## barium titanium ruthenium oxide BaTiRuO6 (No. 163)
optPBE-vdW results
remark: doubtful: it includes the strain energy of another functional's geometry
formation energy from the elements: -2.31 eV per atom